[HSE06 hybrid DFT] Na3LuCl6 (R-3, rhombohedral), Lu_Na⁰ (site 1 of 2), cell size N_atoms = 30: theoretical largest energy gap near the Fermi level = 6.277 eV, theoretical HOMO-LUMO gap = 0.000 eV, total magnetization of the cell = 2 Bohr magnetons, largest on-site spin moment = 0.663 Bohr magnetons